Computed values

[WC] W₃N (P6₃22): electronic DOS in a window of about ±0.2 eV centered on the Fermi energy = 0.535 states/eV per atom
[HSE12] Cu₃Sn₄ (C2/m), +2.25% shear strain between [100] and [010]: electronic DOS in a window of about ±0.2 eV centered on the Fermi energy = 0.296 states/eV per atom, E(ε) − E(0) = 0.846 meV atom⁻¹, shearing stress (τ) = 0.635 GPa
[r²SCAN] CaAgZnAl₂ (Imm2), on the lattice of SrAgZnAl2: electronic DOS in a window of about ±0.2 eV centered on the Fermi energy = 0.432 states/eV per atom, free-carrier plasma energy averaged over all directions = 6.053 eV, ρ0λ averaged over transport directions = 11.80 10⁻¹⁶ Ω m²
[optB86b-vdW] Mo₄Rh₃Pt (Cmm2): electronic DOS in a window of about ±0.2 eV centered on the Fermi energy = 0.642 states/eV per atom
[LDA] Pb₂Fe₂OS₂F₂ (I4/mmm), -3% biaxial strain in the (001) plane: electronic DOS in a window of about ±0.2 eV centered on the Fermi energy = 0.615 states/eV per atom, DOS spin polarization near EF = -37.93 %, largest on-site spin moment = 2.901 μ_B
[HSE06] Ru₂Ga₃ (I4/mmm), +1.5% uniaxial strain along [100]: electronic DOS in a window of about ±0.2 eV centered on the Fermi energy = 0.267 states/eV per atom, E(ε) − E(0) = 2.322 meV atom⁻¹, axial stress under uniaxial loading (tensile positive) = 3.561 GPa
[r²SCAN] Ir₄GeSi (P4mm): electronic DOS in a window of about ±0.2 eV centered on the Fermi energy = 0.994 states/eV per atom, free-carrier plasma energy averaged over all directions = 3.194 eV, unscreened plasma energy in the basal plane = 3.089 eV, ωp ∥ c = 3.394 eV, ρ0λ averaged over transport directions = 12.46 10⁻¹⁶ Ω m², ρ0λ within the basal plane = 12.57 10⁻¹⁶ Ω m²
[HSE06] Zr₃IrRhNiAl₃ (P6̄): electronic DOS in a window of about ±0.2 eV centered on the Fermi energy = 0.368 states/eV per atom